Q: What does r2SCAN+rVV10 give for a free-standing (001) film of 10 cation layers cut from rutile (P42/mnm) TiO2 (bare) (remark: not checked against measurements)?
A: The surface stress f along the 4.58 Å cell axis (f > 0 for tension) is 1.07 N/m, the surface stress component perpendicular to the 4.58 Å axis (positive in tension) is 1.07 N/m and the magnitude of the surface shear stress along the 4.58 Å cell edge is 0.01 N/m.